Computed values

compound; symmetry; case; theory; result
RhSbSe; P213; (100) face; RPBE; RPBE adsorption energy of H -0.02 eV
Mo2N; Cmcm; (001) face, slab: large; RPBE; "RPBE adsorption energy of H -0.53 eV; RPBE adsorption energy of N -1.07 eV; RPBE adsorption energy difference E_ads(H) − E_ads(N) 0.54 eV"
Pd8GeS; P-4; -; RPBE; RPBE adsorption energy of H -0.30 eV
Ga18Zn3TaTi6; R-3; -; RPBE; RPBE adsorption energy of H -0.21 eV
ZnPt6Sc; P4/mmm; (112) face; RPBE; "RPBE adsorption energy of H -0.57 eV; RPBE-calculated adsorption energy E_ads for OH -0.33 eV; RPBE ΔΔE_ads (H − OH) -0.24 eV"
Ti7CoN8; Fm-3m; (100) face; RPBE; RPBE adsorption energy of H 0.15 eV
Ta5Pd2N4; P63/mmc; (0001) face, slab: large; RPBE; "RPBE adsorption energy of H -0.07 eV; RPBE-calculated adsorption energy E_ads for OH 0.27 eV; RPBE ΔΔE_ads (H − OH) -0.34 eV"
TaMnGa4Al2; P-4m2; (112) surface, slab: large; RPBE; RPBE adsorption energy of H -0.26 eV